Simulation summary

r2SCAN+rVV10 gives monolayer H-terminated Ge(110) (one H per top Ge atom) after uptake of a further 8.8 H atoms per nm² (simulation cell with a 1.36 nm² cross-section parallel to the surface) (remark: a rebuilt layer, which a real surface needn't reach; from a provisional projection) a mean H-Ge ICOHP for added hydrogen bonded to 1 Ge of -6.04 eV and a ⟨ICOBI⟩(H–Ge), added H, CN_Ge = 1 of 0.94.